Crystal & Symmetry & Method & Remark & E$_{mix}$ (ref. PbSnSeTe and PbSnSTe, both P2/m) [meV per atom] \\
\hline
monoclinic Pb2Sn2SeSTe2 & P2/m, #10 & PET-OMat-S (machine-learned potential) & doubtful: the cell and its end members may not have kept one structure & 5.370 \\